optB88-vdW predicts that CaF2-type NiSi2 has a density of states within about 0.2 eV of the Fermi energy of 0.302 states/eV per atom, a mean carrier speed at the Fermi energy of 7.124 10⁵ m/s, a modulus of rigidity (Hill average) of 44.42 GPa, a Hill Young's modulus EH of 119.8 GPa, a single-crystal elastic constant C11 of 169.0 GPa and a single-crystal elastic constant C12 of 113.9 GPa.